Within LAK on r2SCAN geometries, an O atom (bonded to 2 Ga and 1 Zn; 3.27 Å from the defect) at an O vacancy (charge +2; the missing O was bonded to 1 In and 2 Ga; nearest metals In at 2.1 Å, Ga at 2.6 Å, Ga at 2.6 Å, In at 3.3 Å and Zn at 3.4 Å) in InGaZnO4 in a low-density amorphous state at 5.53 g/cm³ (remark: such values missed their lab check; a learned potential made the glass) is found to have a quadrupole coupling C_Q of ¹⁷O of 5.66 MHz.
An O atom (bonded to 4 In; 3.53 Å from the defect) at interstitial H (charge -1; as H on metal; nearest metals In at 1.8 Å, In at 2.2 Å, In at 2.8 Å, In at 3.4 Å and In at 3.5 Å) in In2O3 in the amorphous phase was studied in r2SCAN (remark: such values missed their lab check; a learned potential made the glass; usually not the lowest form at this charge), where its quadrupole coupling C_Q of ¹⁷O equals 2.86 MHz and its field-gradient asymmetry η equals 0.26.
Within r2SCAN, an O atom (bonded to 2 Ga and 1 Zn; 2.98 Å from the defect) at an O vacancy (charge 0; the missing O was bonded to 1 Ga and 3 Zn; nearest metals Zn at 1.5 Å, Ga at 1.5 Å, Zn at 2.0 Å, Zn at 2.3 Å and Zn at 3.4 Å) in amorphous indium gallium zinc oxide with an atomic ratio of In:Ga:Zn = 1:3:6 (remark: such values missed their lab check; a learned potential made the glass) is found to have a quadrupole coupling C_Q of ¹⁷O of 4.98 MHz and a field-gradient asymmetry η of 0.61.
Within r2SCAN, an O atom (bonded to 3 In and 1 Zn; 2.93 Å from the defect) at an O vacancy holding one H (charge +1; as H on metal; the missing O was bonded to 3 In and 1 Zn; nearest metals In at 2.1 Å, In at 2.3 Å, Zn at 2.4 Å, In at 2.7 Å and Zn at 3.1 Å) in amorphous In-Ga-Zn oxide (In:Ga:Zn = 4:2:3) (remark: such values missed their lab check; a learned potential made the glass) is found to have a quadrupole coupling C_Q of ¹⁷O of 2.47 MHz and a field-gradient asymmetry η of 0.73.
Within r2SCAN, an O atom (bonded to 4 In; 3.80 Å from the defect) at interstitial H (charge -1; as H on metal; nearest metals In at 1.8 Å, In at 2.1 Å, In at 2.8 Å, In at 2.8 Å and In at 2.8 Å) in amorphous indium gallium zinc oxide with an atomic ratio of In:Ga:Zn = 10:1:1 (remark: such values missed their lab check; a learned potential made the glass; usually not the lowest form at this charge) is found to have a quadrupole coupling C_Q of ¹⁷O of 2.73 MHz and a field-gradient asymmetry η of 0.45.
An O atom (bonded to 3 In and 1 Zn; 2.59 Å from the defect) at an O vacancy holding one H (charge +1; as H on metal; the missing O was bonded to 4 In and 1 Zn; nearest metals Zn at 1.9 Å, In at 2.4 Å, In at 2.6 Å, In at 2.8 Å and In at 2.8 Å) in non-crystalline In-Zn oxide of metal composition In:Zn = 5:1 was studied in LAK on r2SCAN geometries (remark: such values missed their lab check; a learned potential made the glass), where its quadrupole coupling C_Q of ¹⁷O equals 3.35 MHz.
An O atom (bonded to 3 In and 1 Zn at 2.02 to 2.24 Å) in amorphous indium gallium zinc oxide with an atomic ratio of In:Ga:Zn = 5:1:3 (melt-quench model no. 4, without defects) was studied in r2SCAN with semicore states (remark: such values missed their lab check; a learned potential made the glass), where its quadrupole coupling C_Q of ¹⁷O equals 1.37 MHz.
Within LAK on r2SCAN geometries, an O atom (bonded to 2 Ga and 1 Zn at 1.85 to 1.88 Å) in amorphous indium gallium zinc oxide with an atomic ratio of In:Ga:Zn = 1:3:2 (melt-quench model no. 2, without defects) (remark: such values missed their lab check; a learned potential made the glass) is found to have a quadrupole coupling C_Q of ¹⁷O of 4.91 MHz.
Within HSE06 on r2SCAN geometries, an O atom (bonded to 2 In and 1 Ga; 2.96 Å from the defect) at an O vacancy (charge 0; the missing O was bonded to 3 In and 1 Ga; nearest metals In at 1.8 Å, Ga at 1.9 Å, In at 2.6 Å, In at 3.4 Å and In at 3.6 Å) in amorphous indium gallium zinc oxide with an atomic ratio of In:Ga:Zn = 2:1:1 (remark: such values missed their lab check; a learned potential made the glass) is found to have a quadrupole coupling C_Q of ¹⁷O of 2.85 MHz.
An O atom (bonded to 3 In and 1 Zn; 2.83 Å from the defect) at an O vacancy (charge +2; the missing O was bonded to 2 In and 2 Zn; nearest metals Zn at 2.3 Å, In at 2.5 Å, In at 2.7 Å, Zn at 3.1 Å and Zn at 3.2 Å) in non-crystalline In-Zn oxide of metal composition In:Zn = 1:1 was studied in HSE06 on r2SCAN geometries (remark: such values missed their lab check; a learned potential made the glass), where its quadrupole coupling C_Q of ¹⁷O equals 2.36 MHz.
Within r2SCAN, an O atom (bonded to 3 In; 3.24 Å from the defect) at interstitial H (charge -1; as H on metal; nearest metals In at 1.7 Å, Zn at 2.8 Å, In at 3.1 Å, Ga at 3.2 Å and Ga at 3.2 Å) in amorphous indium gallium zinc oxide with an atomic ratio of In:Ga:Zn = 3:2:1 (remark: such values missed their lab check; a learned potential made the glass; usually not the lowest form at this charge) is found to have a quadrupole coupling C_Q of ¹⁷O of 4.88 MHz and a field-gradient asymmetry η of 0.50.
An O atom (bonded to 1 In and 3 Zn; 3.86 Å from the defect) at an O vacancy holding two H (charge +2; as one H on metal and a hydroxyl; the missing O was bonded to 2 In and 1 Ga; nearest metals Ga at 1.8 Å, In at 2.2 Å, In at 2.4 Å, Ga at 3.4 Å and Zn at 3.5 Å) in amorphous indium gallium zinc oxide with an atomic ratio of In:Ga:Zn = 3:1:2 was studied in HSE06 on r2SCAN geometries (remark: such values missed their lab check; a learned potential made the glass; the sign means little, as η is near 1), where its quadrupole coupling C_Q of ¹⁷O equals -2.86 MHz.